First-principles data

A neutral hydrogen-site vacancy (V_H) in alpha-NaH₂N (supercell size: 32 atoms) was studied in DFT-r2SCAN, where its calculated widest band gap in the vicinity of the Fermi level equals 1.491 eV and its calculated HOMO-LUMO gap equals 1.491 eV.